DFT results

DFT-r2SCAN gives KCuH3 in No. 140 (uniaxial [110] strain of -1.2%) (remark: doubtful: the cells may differ in a second way, such as a distortion that only some of them made, so their differences needn't come from the stated change; without LO-TO splitting) a highest Γ-point phonon frequency of 1659 cm-1.
GLLB-SC predicts that ordered In0.25Ga0.75P in No. 8 ((100) plane strained biaxially by +1.2%) has a hole conductivity effective mass (directional harmonic mean) of 0.231 m_0.
DFT-PBEsol predicts that a free-standing 2D crystal of BO2N (remark: doubtful) has an ionization energy of 7.52 eV.
SCAN predicts that CoNi2RhAl4 in No. 47 has a DOS near E_F (about ±0.2 eV) of 0.481 states/eV per atom.